First-principles data

| compound | space group | case | theory | cell volume per atom [Å³ per atom] |
|---|---|---|---|---|
| MoReS6 | No. 83 | at 2 gigapascals | DFT (PBEsol) | 20 |